Computed values

We ran DFT (r2SCAN) on the Y-Ni-Sn compound Y2Ni2Sn in No. 71 and found that its bulk modulus B is 97 GPa.
When Gd(SeO3)Cl in Pnma is calculated with DFT (r2SCAN), the bulk modulus B is 40 GPa.
When the Ti-Cr-Pt compound TiCr2Pt9 in No. 123 is calculated with DFT (r2SCAN), the bulk modulus B is 243 GPa.
We ran r²SCAN+rVV10 on La5SiTe4 in I4/m and found that its bulk modulus B is 59 GPa.
We ran DFT (r2SCAN) on the Pd-Pt-Au-Zn compound PdPtAuZn in No. 99 and found that its bulk modulus B is 181 GPa.
We ran DFT (r2SCAN) on Lu3IrO7 in P21/m and found that its bulk modulus B is 168 GPa.
We ran DFT (r2SCAN) on the La-Y-Ag compound La2YAg in No. 139 and found that its bulk modulus B is 37 GPa.
When Na3Cu(NO3)(P2O7)·3H2O in No. 11 is calculated with DFT (r2SCAN), the bulk modulus B is 33 GPa.
When the calcium titanium rhodium arsenide Ca2TiRh4As3 in No. 115 is calculated with DFT (r2SCAN), the bulk modulus B is 134 GPa.
We ran DFT (r2SCAN) on the V-Pt-Al compound V2Pt9Al in No. 123 and found that its bulk modulus B is 253 GPa.
We ran DFT (r2SCAN) on the Sc-Ga-Sn compound Sc8Ga2Sn in No. 12 and found that its bulk modulus B is 69 GPa.
When the V-Mn-Rh compound VMnRh6 in No. 123 is calculated with DFT (r2SCAN), the bulk modulus B is 245 GPa.
When the Ti-V-Fe compound Ti2VFe in No. 123 is calculated with DFT (r2SCAN), the bulk modulus B is 147 GPa.
When C16H14Cl2CuN4S2 in No. 14 is calculated with r²SCAN+rVV10, the bulk modulus B is 15 GPa.
We ran DFT (r2SCAN) on the hafnium nitride Hf3N2 in No. 160 and found that its bulk modulus B is 212 GPa.
We ran DFT (r2SCAN) on Sc4C2BiSb in No. 187 and found that its bulk modulus B is 101 GPa.
When V3O2F5 in No. 71 is calculated with r²SCAN+U, the bulk modulus B is 56 GPa.
When Sr2RhP in R3m is calculated with r²SCAN+rVV10, the bulk modulus B is 33 GPa.
We ran DFT (r2SCAN) on NaPd3O4 in Pm-3n and found that its bulk modulus B is 187 GPa.
We ran r²SCAN+rVV10 on Sn2Sb2Te5 in No. 164 and found that its bulk modulus B is 36 GPa.
When BeAl2SiN4 in No. 121 is calculated with DFT (r2SCAN), the bulk modulus B is 219 GPa.
When Zr4InGe7 in I-4m2 is calculated with DFT (r2SCAN), the bulk modulus B is 115 GPa.
When Ba7Mn(BO3)6 in No. 148 is calculated with r²SCAN+U, the bulk modulus B is 72 GPa.
We ran DFT (r2SCAN) on the Ba-Mg-Rh-Sn compound Ba2MgRh4Sn3 in No. 115 and found that its bulk modulus B is 86 GPa.
When the manganese tungsten silicide Mn2WSi in No. 123 is calculated with DFT (r2SCAN), the bulk modulus B is 292 GPa.
When ordered Hf0.5Zr0.5P in No. 164 is calculated with DFT (r2SCAN), the bulk modulus B is 147 GPa.
We ran DFT (r2SCAN) on the Hf-Pt-Al compound HfPtAl2 in No. 63 and found that its bulk modulus B is 155 GPa.
We ran r²SCAN+U on the silver manganese fluoride Ag6MnF12 in No. 148 and found that its bulk modulus B is 63 GPa.
When NbZn12 in I4/mmm is calculated with DFT (r2SCAN), the bulk modulus B is 113 GPa.
When the palladium indium antimonide PdInSb in No. 216 is calculated with DFT (r2SCAN), the bulk modulus B is 91 GPa.
When the U-Rh-In compound U2Rh2In in No. 127 is calculated with DFT (r2SCAN), the bulk modulus B is 117 GPa.
We ran DFT (r2SCAN) on the lanthanum tungsten carbide La3WC3 in No. 63 and found that its bulk modulus B is 94 GPa.